Simulation summary

anatase (titanium(IV) oxide), Zn_Ti, μ_tot(q = +2) = 2 μB, μ_tot(q = +1) = 1 μB by DD-r2SCAN + one-dimensional multiphonon theory with HSE06 coupling (remark: the same atoms are lower as another defect; from an extrapolated curve; other routes probably dominate; such values missed their lab check badly, and real capture can be far faster) → electron capture cross section by direct multiphonon emission at 300 K for the defect in charge state +2 4.2e-22 cm²
monoclinic gallium sesquioxide, N_O–Va_O center, at O sites with 4 Ga neighbors (average 2.01 Å) and 3 Ga neighbors (average 1.87 Å), spin moment 1 μB in the 0 charge state and 0 μB in the -1 charge state, with the 0 charge state in a metastable structure by HSE06 + one-dimensional multiphonon theory (remark: one charge is never the lowest (negative U); the host also self-traps holes; from an extrapolated curve; other routes probably dominate; such values missed their lab check badly, and real capture can be far faster) → direct NMP hole capture cross section, 300 K, charge state -1 5.5e-17 cm², direct NMP hole capture cross section, 150 K, charge state -1 3.2e-17 cm², direct NMP hole capture cross section, 450 K, charge state -1 1.3e-16 cm², direct multiphonon rate coefficient for hole capture at T = 300 K into the defect with initial charge q = -1 3.3e-10 cm³/s, apparent activation energy Eσ for hole capture at charge -1, from the cross-section near 300 K 0.04 eV
4H-carborundum in P6₃mc, No. 186, As_Si–Va_Si center, hexagonal and quasi-cubic Si sites, net spin 2 μB at charge +1 and 3 μB at charge 0, metastable configuration at charge +1 by r2SCAN + one-dimensional multiphonon theory with HSE06 coupling (remark: the same atoms are lower as another defect; may be a broken-symmetry spin state; the spin is unsure; such values missed their lab check badly, and real capture can be far faster) → direct NMP hole capture cross section, 300 K, charge state 0 9.7e-16 cm²
indium gallium zinc oxide in P2/m, No. 10, W_In–Oᵢ center, cations ordered, In site, first shell of 6 O with mean distance 2.19 Å, m_tot = 0 μB at q = +1 and 1 μB at q = 0, metastable (not lowest-energy) state at q = +1 by DD-r2SCAN + one-dimensional multiphonon theory with HSE06 coupling (remark: other routes probably dominate; such values missed their lab check badly, and real capture can be far faster) → electron capture cross section by direct multiphonon emission at 300 K for the defect in charge state +1 1.3e-13 cm²
beta-trisilicon tetranitride in P6₃/m, No. 176, B_Si–Va_N center, 3-fold Si-coordinated N site, mean distance 1.73 Å, total magnetic moment 1 μB for q = +1 and 0 μB for q = 0 by DD-r2SCAN + one-dimensional multiphonon theory with HSE06 coupling (remark: one charge is never the lowest (negative U); such values missed their lab check badly, and real capture can be far faster) → direct NMP hole capture cross section, 300 K, charge state 0 7.7e-16 cm²
gallium(III) antimonide, O_Sb, total magnetic moment 1 μB for q = 0 and 0 μB for q = -1, metastable configuration at q = -1 by r2SCAN + one-dimensional multiphonon theory with HSE06 coupling (remark: one charge is never the lowest (negative U); from an extrapolated curve; such values missed their lab check badly, and real capture can be far faster) → direct NMP hole capture cross section, 300 K, charge state -1 2.2e-14 cm²
alpha-Al2O3 in R-3c, Y on Al's site next to a vacancy of O, net spin 1 μB at charge +3 and 0 μB at charge +2 by DD-r2SCAN + one-dimensional multiphonon theory with HSE06 coupling (remark: the repulsion is overstated; such values missed their lab check badly, and real capture can be far faster) → direct NMP hole capture cross section, 300 K, charge state +2 1.1e-20 cm²
gallium mononitride, Ge_Ga–Va_Ga center, μ_tot(q = -1) = 1 μB, μ_tot(q = -2) = 0 μB by DD-r2SCAN + one-dimensional multiphonon theory with HSE06 coupling (remark: from an extrapolated curve; other routes probably dominate; such values missed their lab check badly, and real capture can be far faster) → direct NMP hole capture cross section, 300 K, charge state -2 1.2e-22 cm²
MgO in Fm-3m, Pb on Mg's site, net spin 0 μB at charge +2 and 1 μB at charge +1 by HISS + one-dimensional multiphonon theory with HSE06 coupling (remark: other routes probably dominate; such values missed their lab check badly, and real capture can be far faster) → electron capture cross section by direct multiphonon emission at 300 K for the defect in charge state +2 1.6e-18 cm²
hafnium zirconate in Pc, No. 7, W_Hf–Hᵢ center, total magnetic moment 2 μB for q = -1 and 1 μB for q = -2, metastable configuration at q = -2 by r2SCAN + one-dimensional multiphonon theory with HSE06 coupling (remark: such values missed their lab check badly, and real capture can be far faster) → electron capture cross section by direct multiphonon emission at 300 K for the defect in charge state -1 2.2e-17 cm²
elemental silicon, Zn_Si–Coᵢ center, μ_tot(q = 0) = 1 μB, μ_tot(q = -1) = 2 μB by r2SCAN + one-dimensional multiphonon theory with HSE06 coupling (remark: the spin is unsure; from an extrapolated curve; other routes probably dominate; such values missed their lab check badly, and real capture can be far faster) → electron capture cross section by direct multiphonon emission at 300 K for the defect in charge state 0 9.3e-22 cm²
monoclinic zirconium(IV) oxide in P2₁/c, No. 14, Ga_Zr, total magnetic moment 2 μB for q = +1 and 1 μB for q = 0, metastable configuration at q = +1 by HSE06 + one-dimensional multiphonon theory (remark: the same atoms are lower as another defect; the host also self-traps holes; from an extrapolated curve; near or past the s-wave limit, so it only shows fast capture; such values missed their lab check badly, and real capture can be far faster) → direct NMP hole capture cross section, 300 K, charge state 0 1.1e-14 cm², direct NMP hole capture cross section, 150 K, charge state 0 9.3e-15 cm², direct NMP hole capture cross section, 450 K, charge state 0 1.4e-14 cm², direct multiphonon rate coefficient for hole capture at T = 300 K into the defect with initial charge q = 0 7.3e-08 cm³/s, apparent activation energy Eσ for hole capture at charge 0, from the cross-section near 300 K 0.01 eV